Computed values

1. rhombohedral Si4CGe3 (R3m, rhombohedral): optB86b-vdW N(E) within ~0.4 eV of EF 0.099 states/eV per atom
2. tetragonal SnPbO2 (P4mm, tetragonal): rev-vdW-DF2 theoretical lowest direct band-gap energy E_dir 1.891 eV